## aqueous conversion of [WO2(C2H2O3)(OH)]⁻ (distorted square pyramidal, singlet, ligand bound by 1 alcohol O and 1 carboxyl O) to [WO(C2H2O3)(OH)3]⁻ (octahedral, singlet, ligand bound by 1 alcohol O and 1 carboxyl O), balanced by liquid water; ligand, in any protonation state: glycolate
r2SCAN-D4/SMD//B3LYP-D4 with no outer waters results
remark: not checked against measurements
standard free energy change ΔG° at 25 °C: 16.2 kJ mol⁻¹

## aqueous conversion of [Sn(HPO4)(OH)3(H2O)2]⁻ (octahedral, singlet, ligand bound by 1 phosphoryl O, protonated at phosphoryl O) to [Sn(H2PO4)(OH)4]⁻ (trigonal bipyramidal, singlet, ligand bound by 1 phosphoryl O, protonated at phosphoryl O ×2), balanced by liquid water; ligand, in any protonation state: phosphate
PBE0-D3(BJ)/SMD//B3LYP-D4 with no outer waters results
remark: not checked against measurements
standard free energy change ΔG° at 25 °C: 1.7 kJ mol⁻¹